First-principles data

[r2SCAN+U, by a search for non-collinear orders] orthorhombic nickel(II) arsenate: total magnetization from a noncollinear calculation = 0.00 μB per formula unit